ordered Sn1.5Ge0.5C [Imm2, no. 44]
functional: MACE-MPA-0 (machine-learned potential)
bulk modulus K: 92 GPa

Li2LaCd [Fm-3m]
functional: PBE
bulk modulus K: 32 GPa